Computed values

Within r2SCAN meta-GGA, the (110) surface of TiIrPdCu (F-43m) (10.7 Å film) is found to have a surface energy of 2.1 J/m².

Within DFT-LDA, Cr<sub>4</sub>V<sub>5</sub> (I4/mmm) is found to have a density of states within about 0.2 eV of the Fermi level of 0.960 states/eV per atom.

The (11-20) surface of NiCuAl3 (R3m) (8.3 Å film) was studied in DFT (PBEsol), where its work function equals 4.3 eV.

Hg<sub>6</sub>SSe<sub>4</sub>Te (Cm) was studied in DFT (PBEsol), where its shear modulus (Hill average) equals 13.78 GPa, its Young's modulus (Hill average) equals 37.87 GPa, its highest zone-centre vibration of the computed cell equals 244.8 cm⁻¹, its energy of mixing from Hg3SSe2 and Hg3TeSe2 in the Cmc21 structure equals 4.747 meV/atom, its Poisson's ratio (Hill average) equals 0.374 and its longitudinal speed of sound in a polycrystal equals 2.941 km/s.

the Ti<sub>2</sub>W (010) surface (P2<sub>1</sub>/m) (8.9 Å film) was studied in r2SCAN meta-GGA, where its theoretical band gap equals 0.0 eV.

Au<sub>Si</sub> in CdI2-type S<sub>2</sub>Si (1 in 9) was studied in rev-vdW-DF2, where its substitution energy equals 2.5 eV.

Within DFT (PBEsol), the AlRu<sub>5</sub>Ti<sub>4</sub> (101) surface (P4/mmm) (11.9 Å film) is found to have a work function of 3.7 eV.

Within r2SCAN meta-GGA, Vac<sub>As</sub><sup>0</sup> in AsGa<sub>2</sub>InN<sub>2</sub> (Imm2) (30-atom cell, from the pure elements) is found to have a defect formation energy of -1.2 eV.

Al<sub>Zn</sub> in Ir<sub>3</sub>V<sub>2</sub>Zn (P4/mmm) (1 in 4) was studied in DFT (PBEsol), where its density of states within about 0.4 eV of the Fermi level equals 0.826 states/eV per atom.

SiSn (Fmmm) was studied in HSE06 hybrid DFT, where its density of states within about 0.4 eV of the Fermi level equals 0.053 states/eV per atom.

Mo<sub>4</sub>V<sub>3</sub> (I4/mmm) was studied in MACE-MPA-0 (machine-learned potential), where its elastic constant C44 equals 50.35 GPa, its Poisson's ratio (Hill average) equals 0.372, its longitudinal speed of sound in a polycrystal equals 6.657 km/s, its transverse speed of sound in a polycrystal equals 3.002 km/s and its elastic Debye temperature equals 411.1 K.

Hf<sub>Pt</sub><sup>0</sup> (site 2 of 2) in ordered Hf<sub>0.5</sub>Ti<sub>0.5</sub>PtSe<sub>4</sub> (C2) (36-atom cell, from the pure elements) was studied in r2SCAN+D3(BJ), where its defect formation energy equals -3.3 eV.

In<sub>2</sub>Ni<sub>4</sub>Sr (I4/mcm) was studied in DFT (PBEsol), where its energy of formation equals -0.2 eV per atom.

Within r2SCAN meta-GGA, Mg<sub>Y</sub><sup>0</sup> in Mg<sub>9</sub>SrY<sub>2</sub> (R-3m) (48-atom cell) is found to have a mean outward shift of the defect site's first shell of neighbours of -0.001 Å and a largest shift of a host atom of 0.045 Å.

The (100) surface of TaPt5 (Cmmm) (9.8 Å film) was studied in HSE06 hybrid DFT, where its work function equals 5.1 eV.

Be<sub>Si</sub> in AlCo<sub>2</sub>Si<sub>2</sub> (P-3m1) (8.33% Be) was studied in DFT (PBEsol), where its density of states within about 0.4 eV of the Fermi level equals 0.431 states/eV per atom.